At the r2SCAN+rVV10 level, the band of the Si-O stretch of OH bonded to Si (mixed with the bend of OH bonded to Si; motion of the slab's own bonds; the lower in wavenumber of 2 such; one mode per cell) at the reacting site after the step Hf-O-H* + ZrCl4 → Hf-O-ZrCl3* + HCl (earlier: HfCl4 binds at O-H and loses Cl as HCl, then H2O replaces the grafted group's Cl with OH, releasing HCl (three times)) on α-cristobalite SiO2(101) slab bearing 4.9 single silanols (≡Si-OH) per square nanometer of surface (1.6 nm² cell) (remark: not checked against measurements; the product may have lower forms) shows an infrared intensity I⊥ (per cell, field perpendicular to the surface plane) of 2.1 km/mol.